Computed values

| Formula | Case | Functional | Remark | Result |
|---|---|---|---|---|
| a free-standing (11-20) film of 10 cation layers cut from wurtzite (P63mc) ZnO | with 3 H2O taken up on each face per 29 Å² cell | r²SCAN on r²SCAN+rVV10 geometries | not checked against measurements | energy with respect to bulk wurtzite (P63mc) and gas-phase H2O at 0 K -95.8 meV per cation |
| free-standing (100) film of 6 cation layers cut from body-centred tetragonal (P42/mnm) GaN | 2 H2O adsorbed per side per 35 Å², (2×1) surface unit cell, indices of the 5.5 × 5.5 × 3.2 Å bulk cell | PBEsol on r²SCAN+rVV10 geometries | not checked against measurements | energy with respect to bulk wurtzite (P63mc) and gas-phase H2O at 0 K 28.7 meV per cation; energy of the crystal that it was cut from relative to the bulk wurtzite (P63mc) phase 114.1 meV per cation |
| freestanding AlN thin film with (11-20) orientation and 10 cation layers derived from the wurtzite structure (P63mc) | H2O coverage of 1 per 27 Å² on each side | one-shot HSE06 on r²SCAN+rVV10 orbitals and geometries | not checked against measurements | energy with respect to bulk wurtzite (P63mc) and gas-phase H2O at 0 K 137.6 meV per cation |